DFT results

We ran r2SCAN on Cu3Co2La (space group Cmmm) and found that its shear modulus μ is 43 GPa and its Young's modulus is 113 GPa.

When LaYSiS5 (space group Pmc21) is calculated with r2SCAN+rVV10, the calculated density is 4.32 g/cm3, the energy above the convex hull of competing phases is 128 meV atom⁻¹ and the cohesive energy (E_coh) is 5.34 eV/atom.

We ran r2SCAN+rVV10 on Sn3ZnSb2 (space group I-4m2) and found that its net magnetic moment μ is 0.00 Bohr magnetons per atom.

When La2FeTiPN3 (space group P4/nmm) is calculated with r2SCAN, the calculated density is 6.08 g/cm3, the energy above the convex hull of competing phases is -63 meV atom⁻¹ and the cohesive energy (E_coh) is 5.90 eV/atom.